Crystal  Case  Theory  Remark  Result
polar Pca2₁ Hf0.5Zr0.5O2 with cation-site fractions of 6.25% La and 3.12% W  fully relaxed, one Zr15Hf14La2WO64 SQS, lowest unconstrained polarization switching pathway found for 32 f.u.  r²SCAN+rVV10  -  volume per cation at the transition state 34.54 Å³; calculated band-gap energy (at the transition state) 3.46 eV
tetragonal polymorph of HfO2 (P42/nmc) with 6.25% of its cation sites taken by La and 6.25% by P  zero stress, one Hf28La2P2O64 special quasirandom structure (SQS)  r²SCAN+rVV10  the tetragonal cell is distorted, and is tetragonal only on average  V/N_cation 33.75 Å³
Be/Zr co-substituted wurtzite AlN with cation-site fractions of 4.17% Be and 4.17% Zr  zero external stress, single Al44Be2Zr2N48 SQS cell, concerted ferroelectric switching via layered hexagonal geometry  r²SCAN+rVV10  -  volume per cation at the transition state 19.77 Å³; transition-state c/a ratio 1.290; calculated band-gap energy (at the transition state) 3.09 eV
Sr/Ti co-substituted AlN in the layered hexagonal phase, kept flat, with cation-site fractions of 12.5% and 12.5%, respectively  zero stress, one Al36Sr6Ti6N48 special quasirandom structure (SQS)  r²SCAN+rVV10  -  V/N_cation 22.17 Å³; ratio of the c to the a lattice parameter 1.215